Calculated properties

With GFN1-xTB (tight binding), we obtain for zinc-blende indium monophosphide in F-43m ((111) biaxial strain, ε_∥ = +1.5%, ε_⊥ = 0) an energy relative to the unstrained cell of 5.682 meV/atom and a mean in-plane stress, positive in tension of 2.200 GPa.

With PBE+D3(BJ), we obtain for zinc-blende boron nitride (biaxially strained by -3% in the (001) plane) an energy relative to the unstrained cell of 31.80 meV/atom and a mean in-plane stress, positive in tension of -29.92 GPa.